Pd9ScMg2 (space group R-3m, no. 166), at 8 GPa by PBEsol → volume 15.8 Å³/atom
Mn2NiPd (space group P4/nmm) by r2SCAN (remark: not the ground state; doubtful: it relaxed to a cell whose proportions differ from the given one's by over 8%) → volume 13.9 Å³/atom
Si4Ge3Sn (space group Pmm2), +4.5% biaxial strain in the (010) plane by revTPSS → volume 24.6 Å³/atom
AlAgSTe (space group Cc, no. 9), ordered, space group P1, 67% unlike pairs by PBEsol → volume 24.9 Å³/atom
Ta2PtTe6 (space group C2/m, no. 12), at 0.5 GPa by rev-vdW-DF2 → volume 26.7 Å³/atom
Ga2La4O (space group I4/mmm, no. 139) by HSE06 → volume 27.9 Å³/atom
Zn2Cd4S3Te3 (space group Cm, no. 8), +0.5% (001) biaxial strain by r2SCAN → volume 27.9 Å³/atom
Ag2Au8NbTa (space group P4/mmm, no. 123), -1.5% uniaxial strain parallel to [001] by PBEsol → volume 16.9 Å³/atom